Computed values

r2SCAN with a full core hole run on amorphous In-Ga mixed oxide with a molar In-to-Ga ratio of 1:1, O atom (neighbours In at 2.05 Å (which has 4 O), In at 2.16 Å (5 O), In at 2.31 Å (6 O), In at 2.35 Å (6 O); 2.18 Å from the defect) at an O vacancy (charge +2; the missing O was bonded to 3 In and 1 Ga; nearest metals In at 2.4 Å, In at 2.4 Å, Ga at 2.5 Å, In at 2.6 Å and Ga at 3.1 Å), spectrum broadened by 1 eV, photon energies calibrated using the experimental ZnO peak (remark: not checked against measurements; a learned potential made the glass; includes a lasting rearrangement of the glass) finished: O K-edge XAS peak cross-section (1st of 3 peaks) = 1.26 Mb, maximum cross-section σ_max of O K-edge absorption peak 2 of 3 = 0.61 Mb, O K-edge NEXAFS cross section at the 3rd of 3 maxima = 0.51 Mb
CCSD(T)//ωB97X-D3(BJ) run on gas-phase dissociative electron attachment e⁻ + Ag(MeCp) → Ag⁻ + MeCp (remark: not checked against measurements) finished: thermochemical reaction threshold ΔE(0 K) = 0.23 eV
PBEsol on r2SCAN+rVV10 geometries run on ferroelectric Pca2_1 HfO₂(001) film sandwiched between Zr(0001) electrodes under short-circuit conditions, abrupt-interface single-domain slab with 8 cation planes, film lattice imposed in plane on hcp Zr, zero of polarization at cubic fluorite (remark: the same calculation in r2SCAN+rVV10 missed its lab check; the electrode is strained by up to 7.1%; an electrode reconstructed; includes any change in the interface's bonding) finished: ΔΦB for electrons (P away from electrode − P toward electrode) = -0.25 eV
rev-vdW-DF2 run on CH₃CH₂OH(ads) → CH₂CH₂OH(ads) + H(ads) on Mo(110) at a PF₃ precoverage of 3.6 nm⁻², cell cross-section 1.12 nm^2 (remark: this method missed its lab check on clean surfaces' barriers) finished: activation energy from the adsorbed reactant = 0.64 eV, reverse barrier height, Eb,rev, from products at infinite separation on the surface = 1.21 eV, TS energy shift, covered minus clean surface, gas-referenced = -0.34 eV
LC-ωPBE-D3(BJ)/SMD//B3LYP-D4 run on aqueous reaction between the OH⁻ anion and Si(SiH₃)₃-H (a cluster analogue of silicon) that breaks the Si–H bond, no extra explicit waters, [etchant] = 1 mol/L, by an associative mechanism (remark: this method missed its lab check; no saddle was found, so a constrained structure stands in for it; with so few waters the separated reactants lie too high, so the etchant seems too reactive) finished: ΔG of TS1 for Si-O bond formation at 25 °C with respect to the separate reactants = 34.1 kJ mol⁻¹
HISS run on Ga vacancy-H complex in the near-interface region of Si₃N₄ on polar faces of Al₀.₂₅Ga₀.₇₅N, depth 3.2 Å in Al₀.₂₅Ga₀.₇₅N from interface 1 between metal-polar (0001) Al₀.₂₅Ga₀.₇₅N and Si₃N₄ (remark: one site in one model; the same calculation in HSE06 missed its lab check) finished: thermodynamic charge-state transition energy (0/-1) from the valence band top of Al₀.₂₅Ga₀.₇₅N = 1.98 eV, thermodynamic charge-state transition energy (-1/-2) from the valence band top of Al₀.₂₅Ga₀.₇₅N = 2.41 eV
r²SCAN run on Ca_i in a-SiCN:H ([H] = 21 at.%), for q = +2, averaged over cells with only the lowest-energy site of each counted (remark: the glass is a bond-switching model; the guest binds to a flaw of the glass in some cells) finished: QB(Ca) = 1.60 e, total magnetic moment = 0.0 μ_B
DD-PBE0 run on interstitial H in amorphous In-Si-Zn oxide (In:Si:Zn = 3:1:2), 145-atom sample no. 6 (remark: a learned potential made the glass; not checked against measurements) finished: thermodynamic transition level (+1/-1) below EC (most favorable site per charge state, only hydride configurations at q = -1) = -0.26 eV, trap depth below EC of the (+1/-1) level, with the energetically preferred site taken for each charge = 0.12 eV
r²SCAN run on amorphous Ga-Zn oxide (Ga:Zn = 1:2), O atom (bonded to 1 Ga and 2 Zn; to 2 Ga and 1 Zn without the defect; 3.60 Å from the defect) at interstitial H (charge -1; as a hydroxyl; nearest metals Ga at 2.3 Å, Ga at 2.5 Å, Ga at 2.5 Å, Zn at 3.0 Å and Zn at 3.5 Å) (remark: such values missed their lab check; a learned potential made the glass; metals trap two of the electrons, and in HSE06 such forms are almost never as stable as charge +1) finished: ¹⁷O quadrupolar coupling constant C_Q = 3.48 MHz, quadrupolar asymmetry parameter ηQ = 0.17
r2SCAN+rVV10 with HSE06 band edges run on stibnite antimony(III) sulfide, interstitial Co atom (remark: a lower state may be missing; a charge may not be stable; a further charge may be stable) finished: maximum stable charge state, q_max = 3 e, lowest value of q among the stable charge states = -5 e
r²SCAN run on interstitial hydrogen near the interfaces of SiO₂ with the two polar faces of 4H-SiC (model 3), 1.4 Å into the amorphous SiO2 from interface 1, the Si face, (0001), of 4H-SiC against SiO2, bonded to 1 C at charge +1, bonded to 1 C at charge -1, Fermi level at the VBM of 4H-SiC, against H2 molecules (remark: one site in one model; its rebonding leaves an atom further out short of a bond; not checked against measurements) finished: E_form(q = +1) = -1.54 eV, E_form(q = 0) = -0.27 eV
r²SCAN run on amorphous Ga-Zn oxide (Ga:Zn = 1:1), Zn atom (bonded to 4 O; 3.78 Å from the defect) at an O vacancy holding one H (charge +1; as H on metal; the missing O was bonded to 2 Ga and 1 Zn; nearest metals Ga at 1.8 Å, Zn at 2.0 Å, Ga at 3.1 Å, Ga at 3.5 Å and Zn at 3.6 Å) (remark: such values missed their lab check; a learned potential made the glass) finished: C_Q (e²qQ/h) of ⁶⁷Zn = 17.6 MHz, quadrupolar asymmetry parameter ηQ = 0.73
r2SCAN-D4//ωB97X-D3(BJ) run on gas-phase dissociative ionization e⁻ + Sc(vinyl)3 → Sc(vinyl)2 + C2H3⁺ + 2 e⁻ (remark: not checked against measurements) finished: thermochemical reaction threshold ΔE(0 K) = 12.16 eV
optB88-vdW//rev-vdW-DF2 run on Co(iPr-amd)2 adsorbed on Co/Si-terminated CoSi(100) precovered with 2.6 CH3 per nm², 1.56 nm² cell, iPr-amd: N,N'-diisopropylacetamidinate (remark: the same calculation in rev-vdW-DF2 missed its lab check on clean surfaces; a bond is so stretched that an adsorbate may be little more than its pieces) finished: ΔE_ads (negative for stable adsorption) = -3.55 eV
rev-vdW-DF2 run on Cl in place of Al at the NiAl(110)/2L graphene coincidence interface, one solute atom per 1.04 nm², matched at 9:20 surface cells, rotated by 30°, graphene strained by 0.8% and -1.2% (remark: the same calculation in r2SCAN missed its lab check; an idealized interface, with no sites tried inside the graphene) finished: Rice-Wang ΔW_sep per solute, solute retained on the cleaved NiAl surface (< 0 embrittling) = -0.50 eV
B3LYP-D4/C-PCM run on first intermediate (INT1) of the Ge(OH)-OGeOH + HF₂⁻ reaction in water (Ge–O bond cleavage, cluster model of GeO), 3 further explicit waters, etchant at 1 mol/L, associative path; at this point: adduct finished: Ge–O(leaving group) distance = 1.911 Å, new Ge–F bond length = 1.929 Å, angle between the newly bound group and the leaving group at the reaction center = 92 degrees
r²SCAN run on amorphous Ga-Zn mixed oxide with a molar Ga-to-Zn ratio of 5:1, O atom (bonded to 2 Ga and 1 Zn; 3.34 Å from the defect) at interstitial H (charge -1; as H on metal; nearest metals Ga at 1.6 Å, Zn at 2.0 Å, Ga at 3.1 Å, Zn at 3.1 Å and Zn at 3.2 Å) (remark: such values missed their lab check; a learned potential made the glass; usually not the lowest form at this charge; includes a lasting rearrangement of the glass) finished: ¹⁷O quadrupolar coupling constant C_Q = 4.89 MHz, quadrupolar asymmetry parameter ηQ = 0.78
r2SCAN molecular dynamics run on HCl/Si(100) at a coverage of 1.7 HCl per nm² (starting from the clean p(2×2) buckled-dimer surface), recoil ejection of SiCl from the surface, SiCl group with 3 Si–Si bonds to the solid and its Si at 1.94 Å below the outermost atom, launched as a whole with 9.443 eV along the outward normal, 1.18 nm² surface cell, T = 0 K, single trajectory finished: outward normal displacement Δz of SiCl at 9.75 fs = 0.51 Å, outward normal displacement Δz of SiCl at 20.26 fs = 1.01 Å, outward normal displacement Δz of SiCl at 33.87 fs = 1.55 Å, outward normal displacement Δz of SiCl at 49.2 fs = 2.03 Å, outward normal displacement Δz of SiCl at 66.8 fs = 2.50 Å, outward normal displacement Δz of SiCl at 91 fs = 3.00 Å
r²SCAN run on Ni₂Al₃ (#164), interstitial P atom, ground-state site, kick-out geometry with P on the Al site, P neighbors: 6 Ni and 4 Al, matrix Al shifted off-lattice finished: smallest ħω of the three localized P modes in a rigid host lattice = 24 meV, second-lowest of the three local vibrational mode energies of P (host atoms fixed) = 39 meV, highest of the three localised-mode energies of phosphorus (frozen host) = 39 meV
LAK on r2SCAN geometries run on diamond (Fd-3m) with 1.56% of the C atoms replaced by Si (2.8×10²¹ cm⁻³), neutral dopants on a regular lattice, r2SCAN cell of the dopant-free crystal, SOC off (remark: not checked against measurements) finished: shift with doping of the lowest-lying state of the split conduction band minimum (CBM) = -0.110 eV, spectral weight of the lowest CBM-derived level = 52 %, E(2nd-lowest split CBM level, doped) − E_CBM(undoped) = 0.028 eV, fraction of conduction-band-edge spectral weight in the second lowest of the split levels = 45 %
DD-PBE0 on HSE06 geometries run on monoclinic HfO2 (P21/c), Sn on Hf's site next to W on Hf's site, charge 0, spin 1, about C1 symmetry, nucleus: Hf with 7 O at 2.05 to 2.24 Å, 3.56 Å from the atom with the most spin, mean of 2 alike finished: net unpaired spin inside the atomic Voronoi polyhedron = 0.003 electrons
DFT-LDA run on bilayer of H-MoSTe (S-Mo-Te from the bottom) in AbA BcB stacking, stacking notation starts at the bottom, capitals mark anions (remark: not checked against measurements; rough, as the gap is nearly or fully closed) finished: interlayer distance between facing atomic planes = 3.013 Å, electrostatic potential offset between vacuum plateaus (top minus bottom) = 2433.3 mV, rigid-layer shear (C) mode frequency = 23.6 cm⁻¹, wavenumber of the rigid-layer breathing mode = 32.5 cm⁻¹
r2SCAN with a full core hole run on amorphous In-Ga oxide (In:Ga = 1:5), O atom (of a hydroxyl; neighbours Ga at 2.00 Å (which has 5 O), In at 2.23 Å (6 O), Ga at 2.26 Å (6 O); H at 0.981 Å; 0.98 Å from the defect) at interstitial H (charge +1; as a hydroxyl; nearest metals Ga at 2.4 Å, Ga at 2.6 Å, Ga at 2.7 Å, In at 2.8 Å and In at 2.9 Å) (remark: such values missed their lab check; a learned potential made the glass) finished: oxygen K-edge absorption threshold shift ΔE relative to the same atom in the absence of the defect = 1.79 eV, O K-edge XAS spectral centroid relative to that of the same atom in the absence of the defect = 0.72 eV
ωB97X-D3(BJ) run on gas-phase proton-transfer reaction AlH(CH₃)₂ + CH₃CH₂OH → AlH(CH₃CH₂O)(CH₃) + CH₄ finished: Al–O internuclear separation for the new bond in the first-listed product = 1.70 Å, Mayer bond order between the newly bonded Al and O atoms in the first product = 1.16, Hirshfeld stockholder charge on the first product's aluminum atom = 0.58 e, r_H–C (new bond in product 2) = 1.10 Å, Mayer's bond order for the new hydrogen-carbon bond in the second-listed product = 1.00